Simulation summary

compound  case  theory  remark  +2/0 trap level above the silicon valence band edge [eV]  +1/0 trap level above the silicon valence band edge [eV]
O vacancy with added 2 H near the interface of SiO2 on Si(001) (model 3)  at a depth of 0.3 Å in the Si from interface 1  DFT-HSE06  one site in one model; one charge is only metastable; this method missed its lab check  -0.62  -1.45